amorphous InGaZnO4 of low density (4.75 g/cm³), Zn atom (bonded to 4 O at 1.95 to 2.12 Å), defect-free, quenched sample 6
functional: HSE06 on r²SCAN geometries
remark: such values missed their lab check; a learned potential made the glass
⁶⁷Zn quadrupolar coupling constant C_Q: 26.6 MHz